Simulation summary

K2AgCoH6 (P-3m1) by optB88-vdW (remark: doubtful: it includes the strain energy of another functional's geometry) => energy of formation -0.29 eV per atom
CaPt2AlGe (P4/nmm), neutral Ca-on-Al antisite defect, 30-atom supercell, elemental reference states by GGA-PBEsol => defect formation energy 1.47 eV
Ti3Co2 (P4/mmm) by GGA-PBEsol => energy of formation -0.34 eV per atom
Cr2FeAl (F-43m), (110) surface, 6.0 Å film by PBEsol+DMFT => calculated band gap 0.00 eV
stannite Cu2ZnSnSe4, Pt substitutional on Cu, 1-in-10 replacement by GGA-PBEsol => calculated gap between filled and empty levels 0.000 eV
Ge2Sb4SeTe7 (Pm), Br substitutional on Te (site 2 of 7), 1-in-14 replacement by r2SCAN+rVV10 => calculated gap between filled and empty levels 0.000 eV
Ti5Ni4P4 (P-1), Co substitutional on Ni, 1-in-8 replacement by HSE06 hybrid DFT => substitution energy 0.83 eV
AcScTeO6(11-20) surface (P312), 5.4 Å thick layer by r2SCAN+rVV10 => ionization potential 6.84 eV
GeO2(010) surface (Cc), 4.5 Å thick layer by r2SCAN meta-GGA => electron affinity 4.45 eV
KNaRu2O6 (C2/c), Cs substitutional on K, 1-in-4 replacement by PET-OMat-S (machine-learned potential) (remark: not the ground state) => substitution energy 0.23 eV
SnWMoSe3S3 (Cm) by DFT-LDA (remark: doubtful: it includes the strain energy of another functional's geometry) => energy of mixing from SnWMoS6 and SnWMoSe6 in the Cm structure 5.384 meV/atom
TiSi3O8 (Immm) by rigid-ion Morse (force field) => bulk modulus 278 GPa
NiAs-type ScTe, W substitutional on Sc, 12.5% W substitution by r2SCAN meta-GGA => lattice constant a 4.014 Å, lattice constant c 7.065 Å, mean distance from the doped site to its 6 nearest neighbours 2.881 Å, change in volume per atom -4.090 %
Fe8Ga (I4/mmm) by r2SCAN+rVV10 => energy of formation -0.05 eV per atom
Sr2ZnAsBi (P-1), Lu substitutional on Sr (3-fold site), 1-in-12 replacement by r2SCAN meta-GGA => substitution energy 0.92 eV
Co3Cu (P-6m2), Al substitutional on Co (site 2 of 4), 16.7% Al substitution by GGA-PBEsol (remark: doubtful) => lattice constant a 2.515 Å, lattice constant c 15.95 Å, mean distance from the doped site to its 12 nearest neighbours 2.471 Å, change in volume per atom 2.862 %
stannite Cu2HgGeS4 (I-42m), Bi substitutional on S, 1-in-16 replacement by r2SCAN meta-GGA => substitution energy 2.04 eV
Au3CuIn(100) surface (Pmmn), 8.3 Å thick layer by PET-MAD-S 1.6 (machine-learned potential) => surface energy 0.85 J/m²
BaScCuSe3 (P2_1/m), Br substitutional on Se (next to 1 Cu and 2 Sc), 1-in-12 replacement by r2SCAN meta-GGA => lattice constant a 8.502 Å, lattice constant b 4.068 Å, lattice constant c 9.189 Å, mean distance from the doped site to its 3 nearest neighbours 2.910 Å, change in volume per atom 0.624 %
Sc6MoAs2(10-10) surface (P-62m), 12.6 Å thick layer by WC => work function 2.34 eV
Ag2F5 (C2/c), (100) surface, 13.5 Å film by HSEsol => density of states within about 0.2 eV of the Fermi level 0.343 states/eV per atom
Sc4TiIr5 (P4/mmm) by SevenNet-l3i5 (machine-learned potential) => volume 16.6 Å³ per atom
ScPt2Zn2Ga2 (R-3m), (0001) surface, 20.7 Å film by DFT-LDA => density of states within about 0.2 eV of the Fermi level 0.453 states/eV per atom
AgCdAlTe3 (Cm), Co substituting for Al, 1 in 6 by r2SCAN meta-GGA => lattice constant a 14.92 Å, lattice constant b 4.392 Å, lattice constant c 6.504 Å, mean distance from the doped site to its 4 nearest neighbours 2.599 Å, change in volume per atom -0.849 %
InNiF6 (R-3), Pb substitutional on In, 1-in-4 replacement by DFT-LDA => net spin moment of the cell 4.999 μB, largest spin moment on one atom 1.016 μB
BaHg2 (Imma) by DFT-LDA => density of states within about 0.2 eV of the Fermi level 0.694 states/eV per atom
Ba2Rh3PdSb4 (C222), Cd substitutional on Sb (site 2 of 3), 1-in-12 replacement by r2SCAN+D3(BJ)-ATM => density of states within about 0.4 eV of the Fermi level 0.614 states/eV per atom
V4AgTe8(001) surface (F-43m), 5.4 Å thick layer by GGA-PBEsol => net moment 0.22 μB per atom
Ti4FeRh(101) surface (P4/mmm), 8.6 Å thick layer by r2SCAN+rVV10 => density of states within about 0.2 eV of the Fermi level 0.787 states/eV per atom
Ti4GaC2Se(11-20) surface (P-6m2), 6.3 Å thick layer by HSE06 hybrid DFT => calculated band gap 0.00 eV
AlB2N2P (P3m1), Si substituting for N (site 2 of 4), 25% Si by HSE06 hybrid DFT => density of states within about 0.4 eV of the Fermi level 0.095 states/eV per atom
ZrTiSiGe(010) surface (Pm), 16.6 Å thick layer by PET-OMat-S (machine-learned potential) => surface energy 1.56 J/m²